Simulation summary

Calculations on Rb2P5N [Fmmm] with LDA (remark: doubtful: the cell and its end members may not have kept one structure) yield a ΔH_mix relative to RbN3 (I4/mcm) and RbP3 (I4/mcm) of -15.23 meV per atom.